r2SCAN meta-GGA predicts that Y<sub>4</sub>Sc<sub>3</sub>S<sub>8</sub> (C2/m) has an unscreened Drude plasma frequency ħω_p of 4.35 eV, a lowest principal unscreened plasma frequency of 4.24 eV, an energy of the lowest plasmon mode of 2.24 eV, a width of the transparency window above the plasmon of 1.02 eV, a plasmonic figure of merit −ε′/ε″ at 633 nm of 1.2 and a total solar absorptance of an opaque surface of 42 %.

r2SCAN meta-GGA gives Y<sub>3</sub>Mg<sub>3</sub>Ag<sub>2</sub>Zn (P-62m) an unscreened Drude plasma frequency ħω_p of 3.69 eV, a lowest principal unscreened plasma frequency of 2.95 eV, an energy of the lowest plasmon mode of 11.48 eV, a plasmonic figure of merit −ε′/ε″ at 633 nm of 0.69, a total solar absorptance of an opaque surface of 33 % and a visible light transmission (VLT) through a 10 nm film of 30 %.